| Crystal | Case | Theory | Remark | Average rate of phonon scattering by defects at 1 THz [ns⁻¹] |
|---|---|---|---|---|
| monoclinic Ga$_2$O$_3$ | calcium at the gallium position, octahedral Ga site, -1 charge state, free-carrier scattering neglected, defect concentration 1×10²⁰ cm⁻³ | PBEsol (partly with r2SCAN force constants) + T-matrix and Boltzmann transport | the same calculation in r2SCAN missed its lab check on dopants that give free carriers; the defect's scattering is probably a little low; the longest shear waves are probably too slow | 0.30 |